Formula & Symmetry & Method & rms Fermi velocity [10⁵ m/s] & ħω_p,a [eV] & Plasma frequency ω$_p$ along b [eV] & Unscreened plasma frequency along c [eV] \\
\hline
orthorhombic WIr$_2$ & Cmcm & r²SCAN & 4.44 & 2.69 & 3.59 & 6.09 \\
CoGa2Al & Cmcm & r²SCAN & 5.12 & 3.56 & 3.70 & 3.49 \\
monoclinic Hf$_2$CuBeAl$_2$ & C2/m & r²SCAN & 4.30 & 4.23 & 4.28 & 4.05 \\
tetragonal RaAl$_4$ & I4/mmm & r²SCAN & 7.17 & 4.11 & 4.11 & 2.03 \\
PaNi & Cmcm & r²SCAN & 3.97 & 5.11 & 4.35 & 5.27 \\
Fe2Al3 & C2/m & r²SCAN & 2.70 & 1.90 & 3.66 & 2.27 \\
hexagonal ScTi$_3$Ni$_{12}$ & P-6m2 & r²SCAN & 1.87 & 2.34 & 2.34 & 1.90 \\
orthorhombic LaNi$_2$Al$_3$ & Cmcm & r²SCAN & 4.02 & 3.76 & 2.93 & 2.89 \\
tetragonal Co$_6$AlGe & P4/mmm & r²SCAN & 6.32 & 6.01 & 6.01 & 5.65 \\
orthorhombic VRu$_5$Ir$_2$ & Amm2 & r²SCAN & 5.28 & 4.55 & 5.62 & 5.66 \\
full-Heusler Ru$_2$VSi & - & r²SCAN & 2.18 & 2.18 & 2.18 & 2.18 \\
Ta3NbNi2 & Fmm2 & r²SCAN & 3.10 & 4.34 & 3.69 & 3.49 \\